DFT results

r2SCAN meta-GGA gives Ag2ZnSiSe2S2 (Pc) a mean distance from S to its 4 nearest neighbours of 2.396 Å and a mean distance from Se to its 4 nearest neighbours of 2.524 Å.
r2SCAN meta-GGA predicts that AlInLi2Se3S (No. 1) has a mean distance from S to its 4 nearest neighbours of 2.415 Å.
HSE06+D3 gives Be2SeS (No. 74) a mean distance from S to its 4 nearest neighbours of 2.107 Å.
r2SCAN meta-GGA predicts that Cu2HgIn2S5 (Cm) has a mean distance from S to its 4 nearest neighbours of 2.438 Å.
r2SCAN meta-GGA predicts that CdZn3O2S2 (No. 5) has a mean distance from S to its 4 nearest neighbours of 2.378 Å.
r2SCAN meta-GGA predicts that ZnCdMg2Se2S2 (No. 38) has a mean distance from S to its 4 nearest neighbours of 2.467 Å.
r2SCAN meta-GGA gives Mg2Zn2Se3S (Pc) a mean distance from S to its 4 nearest neighbours of 2.400 Å and a mean distance from Se to its 4 nearest neighbours of 2.516 Å.
r2SCAN meta-GGA gives Ag2CdSnSeS3 (Pm) a mean distance from S to its 4 nearest neighbours of 2.557 Å and a mean distance from Se to its 4 nearest neighbours of 2.581 Å.